BiSb3SeTe5 (Cm); r2SCAN+D3(BJ) (remark: doubtful: the gap is so narrow that the bands may be inverted); electron effective mass m* 0.11 mₑ
SrB2C2 (I4/mcm, No. 140); r2SCAN meta-GGA; electron effective mass m* 0.89 mₑ
RbLaPbF6 (P3, No. 143); HSE06 hybrid DFT; electron effective mass m* 1.58 mₑ
ordered LiBa0.5Ca0.5Sb (P-3m1, No. 164); r2SCAN meta-GGA; electron effective mass m* 0.40 mₑ
Al2NP (Cm, No. 8); SCAN; electron effective mass m* 0.41 mₑ
AlNbO4 (Cmmm, No. 65); DFT-LDA; electron effective mass m* 0.84 mₑ
KLi4CuO2Se (P4/mmm); r2SCAN meta-GGA; electron effective mass m* 0.97 mₑ
CaMg2Al2Se6 (P1, No. 1); optB86b-vdW; electron effective mass m* 0.29 mₑ
GeSSe (I2_12_12_1, No. 24); HSE06 hybrid DFT; electron effective mass m* 0.78 mₑ
ordered Mg0.5Cd0.5SnPAs (P1, No. 1); DFT-LDA; electron effective mass m* 0.05 mₑ
Ba4CaTe5 (R-3m); optB88-vdW; electron effective mass m* 0.31 mₑ
Pb2SnMgSe4 (Pm, No. 6); GGA-PBEsol; electron effective mass m* 0.40 mₑ